tetragonal Cu₂Te₂O₅Br₂ [P4̄] by r2SCAN shifted to the HSE06 gap -> direct absorption onset at α = 1 μm⁻¹ 2.93 eV, calculated offset of the absorption onset above the band gap 0.12 eV, direct absorption onset at α = 10 μm⁻¹ 3.10 eV, coefficient of direct absorption for 589 nm light 0.00 per μm, ideal solar cell efficiency η (thickness L = 0.5 μm, direct absorption) 5.3 %
monoclinic WNa₃F₇ [Cm] by r2SCAN+U shifted to the HSE06 gap -> direct absorption onset at α = 1 μm⁻¹ 7.05 eV, calculated offset of the absorption onset above the band gap 3.28 eV, direct absorption onset at α = 10 μm⁻¹ 7.70 eV, coefficient of direct absorption for 589 nm light 0.00 per μm, ideal solar cell efficiency η (thickness L = 0.5 μm, direct absorption) 0.0 %
orthorhombic GaGd₃O₆ [Cmc2₁] by r2SCAN shifted to the HSE06 gap -> direct absorption onset at α = 1 μm⁻¹ 5.55 eV, calculated offset of the absorption onset above the band gap 0.26 eV, direct absorption onset at α = 10 μm⁻¹ 6.13 eV, coefficient of direct absorption for 589 nm light 0.00 per μm, ideal solar cell efficiency η (thickness L = 0.5 μm, direct absorption) 0.0 %
hexagonal CoCN₂ [P6₃/mmc] by r2SCAN shifted to the HSE06 gap -> direct absorption onset at α = 1 μm⁻¹ 3.21 eV, calculated offset of the absorption onset above the band gap 0.02 eV, direct absorption onset at α = 10 μm⁻¹ 3.38 eV, coefficient of direct absorption for 589 nm light 0.00 per μm, ideal solar cell efficiency η (thickness L = 0.5 μm, direct absorption) 2.7 %
monoclinic Mo₂AlAgO₈ [C2/c] by r2SCAN shifted to the HSE06 gap -> direct absorption onset at α = 1 μm⁻¹ 4.43 eV, calculated offset of the absorption onset above the band gap 0.07 eV, direct absorption onset at α = 10 μm⁻¹ 4.61 eV, coefficient of direct absorption for 589 nm light 0.00 per μm, ideal solar cell efficiency η (thickness L = 0.5 μm, direct absorption) 0.0 %
monoclinic PON₃H₆ [P2₁/c] by r2SCAN+rVV10 shifted to the HSE06 gap -> direct absorption onset at α = 1 μm⁻¹ 7.02 eV, calculated offset of the absorption onset above the band gap 0.49 eV, direct absorption onset at α = 10 μm⁻¹ 8.29 eV, coefficient of direct absorption for 589 nm light 0.00 per μm, ideal solar cell efficiency η (thickness L = 0.5 μm, direct absorption) 0.0 %
C6H13N3O2S [P-1] by r2SCAN+rVV10 shifted to the HSE06 gap -> direct absorption onset at α = 1 μm⁻¹ 5.52 eV, calculated offset of the absorption onset above the band gap 0.06 eV, direct absorption onset at α = 10 μm⁻¹ 5.66 eV, coefficient of direct absorption for 589 nm light 0.00 per μm, ideal solar cell efficiency η (thickness L = 0.5 μm, direct absorption) 0.0 %
orthorhombic Mn₂P₄O₁₃ [C222₁] by r2SCAN+U shifted to the HSE06 gap -> direct absorption onset at α = 1 μm⁻¹ 3.44 eV, calculated offset of the absorption onset above the band gap 0.14 eV, direct absorption onset at α = 10 μm⁻¹ 3.99 eV, coefficient of direct absorption for 589 nm light 0.00 per μm, ideal solar cell efficiency η (thickness L = 0.5 μm, direct absorption) 1.5 %
monoclinic TcBaO₄Cl [C2/m] by r2SCAN shifted to the HSE06 gap -> direct absorption onset at α = 1 μm⁻¹ 3.24 eV, calculated offset of the absorption onset above the band gap 0.34 eV, direct absorption onset at α = 10 μm⁻¹ 3.47 eV, coefficient of direct absorption for 589 nm light 0.00 per μm, ideal solar cell efficiency η (thickness L = 0.5 μm, direct absorption) 2.6 %
Tl2C2O4 [P21/c] by r2SCAN shifted to the HSE06 gap -> direct absorption onset at α = 1 μm⁻¹ 4.32 eV, calculated offset of the absorption onset above the band gap 0.27 eV, direct absorption onset at α = 10 μm⁻¹ 4.40 eV, coefficient of direct absorption for 589 nm light 0.00 per μm, ideal solar cell efficiency η (thickness L = 0.5 μm, direct absorption) 0.0 %
monoclinic AsOF [P2₁] by r2SCAN+rVV10 shifted to the HSE06 gap -> direct absorption onset at α = 1 μm⁻¹ 5.68 eV, calculated offset of the absorption onset above the band gap 0.24 eV, direct absorption onset at α = 10 μm⁻¹ 6.02 eV, coefficient of direct absorption for 589 nm light 0.00 per μm, ideal solar cell efficiency η (thickness L = 0.5 μm, direct absorption) 0.0 %
Tb(OH)2Cl [P21/m] by r2SCAN shifted to the HSE06 gap (remark: 4f levels left out) -> direct absorption onset at α = 1 μm⁻¹ 7.00 eV, calculated offset of the absorption onset above the band gap 0.78 eV, direct absorption onset at α = 10 μm⁻¹ 7.30 eV, coefficient of direct absorption for 589 nm light 0.00 per μm, ideal solar cell efficiency η (thickness L = 0.5 μm, direct absorption) 0.0 %
orthorhombic AlCdCsF₆ [Imma] by r2SCAN shifted to the HSE06 gap -> direct absorption onset at α = 1 μm⁻¹ 7.91 eV, calculated offset of the absorption onset above the band gap 1.09 eV, direct absorption onset at α = 10 μm⁻¹ 8.26 eV, coefficient of direct absorption for 589 nm light 0.00 per μm, ideal solar cell efficiency η (thickness L = 0.5 μm, direct absorption) 0.0 %
orthorhombic CdCl₂·H₂O [Cmcm] by r2SCAN+rVV10 shifted to the HSE06 gap -> direct absorption onset at α = 1 μm⁻¹ 5.16 eV, calculated offset of the absorption onset above the band gap 0.65 eV, direct absorption onset at α = 10 μm⁻¹ 5.82 eV, coefficient of direct absorption for 589 nm light 0.00 per μm, ideal solar cell efficiency η (thickness L = 0.5 μm, direct absorption) 0.0 %
monoclinic CrBr₂Cl [C2/m] by r2SCAN+U+rVV10 shifted to the HSE06 gap -> direct absorption onset at α = 1 μm⁻¹ 3.24 eV, calculated offset of the absorption onset above the band gap 0.24 eV, direct absorption onset at α = 10 μm⁻¹ 3.42 eV, coefficient of direct absorption for 589 nm light 0.00 per μm, ideal solar cell efficiency η (thickness L = 0.5 μm, direct absorption) 2.5 %
Na2SrU2O7 [I4/mmm] by r2SCAN+U shifted to the HSE06 gap -> direct absorption onset at α = 1 μm⁻¹ 4.88 eV, calculated offset of the absorption onset above the band gap 1.07 eV, direct absorption onset at α = 10 μm⁻¹ 5.42 eV, coefficient of direct absorption for 589 nm light 0.00 per μm, ideal solar cell efficiency η (thickness L = 0.5 μm, direct absorption) 0.1 %
triclinic C₁₀H₁₃O₁₁Pr [P1̄] by r2SCAN+rVV10 shifted to the HSE06 gap (remark: 4f levels left out) -> direct absorption onset at α = 1 μm⁻¹ 4.32 eV, calculated offset of the absorption onset above the band gap 0.03 eV, direct absorption onset at α = 10 μm⁻¹ 4.40 eV, coefficient of direct absorption for 589 nm light 0.00 per μm, ideal solar cell efficiency η (thickness L = 0.5 μm, direct absorption) 0.0 %
DyErO2Te [P21/m] by r2SCAN shifted to the HSE06 gap (remark: 4f levels left out) -> direct absorption onset at α = 1 μm⁻¹ 3.39 eV, calculated offset of the absorption onset above the band gap 0.78 eV, direct absorption onset at α = 10 μm⁻¹ 4.03 eV, coefficient of direct absorption for 589 nm light 0.00 per μm, ideal solar cell efficiency η (thickness L = 0.5 μm, direct absorption) 1.4 %
monoclinic VRb₃F₆ [C2/m] by r2SCAN+U shifted to the HSE06 gap -> direct absorption onset at α = 1 μm⁻¹ 7.58 eV, calculated offset of the absorption onset above the band gap 3.87 eV, direct absorption onset at α = 10 μm⁻¹ 7.63 eV, coefficient of direct absorption for 589 nm light 0.00 per μm, ideal solar cell efficiency η (thickness L = 0.5 μm, direct absorption) 0.1 %
monoclinic ScCdF₅ [C2/c] by r2SCAN shifted to the HSE06 gap -> direct absorption onset at α = 1 μm⁻¹ 7.85 eV, calculated offset of the absorption onset above the band gap 0.63 eV, direct absorption onset at α = 10 μm⁻¹ 8.31 eV, coefficient of direct absorption for 589 nm light 0.00 per μm, ideal solar cell efficiency η (thickness L = 0.5 μm, direct absorption) 0.0 %
trigonal Cs₃TlSe₂O₈ [P3̄m1] by r2SCAN shifted to the HSE06 gap -> direct absorption onset at α = 1 μm⁻¹ 5.90 eV, calculated offset of the absorption onset above the band gap 0.88 eV, direct absorption onset at α = 10 μm⁻¹ 5.98 eV, coefficient of direct absorption for 589 nm light 0.00 per μm, ideal solar cell efficiency η (thickness L = 0.5 μm, direct absorption) 0.0 %
monoclinic C₁₃H₁₄O₇ [C2/c] by r2SCAN+rVV10 shifted to the HSE06 gap -> direct absorption onset at α = 1 μm⁻¹ 3.45 eV, calculated offset of the absorption onset above the band gap 0.05 eV, direct absorption onset at α = 10 μm⁻¹ 3.48 eV, coefficient of direct absorption for 589 nm light 0.00 per μm, ideal solar cell efficiency η (thickness L = 0.5 μm, direct absorption) 1.5 %
trigonal ZnIrKH₆ [P312] by r2SCAN shifted to the HSE06 gap -> direct absorption onset at α = 1 μm⁻¹ 4.54 eV, calculated offset of the absorption onset above the band gap 0.76 eV, direct absorption onset at α = 10 μm⁻¹ 5.07 eV, coefficient of direct absorption for 589 nm light 0.00 per μm, ideal solar cell efficiency η (thickness L = 0.5 μm, direct absorption) 0.0 %
triclinic ordered Hf₀.₈₇₅Ti₀.₁₂₅O₂ [P1̄] by r2SCAN shifted to the HSE06 gap -> direct absorption onset at α = 1 μm⁻¹ 4.65 eV, calculated offset of the absorption onset above the band gap 0.08 eV, direct absorption onset at α = 10 μm⁻¹ 5.14 eV, coefficient of direct absorption for 589 nm light 0.00 per μm, ideal solar cell efficiency η (thickness L = 0.5 μm, direct absorption) 0.0 %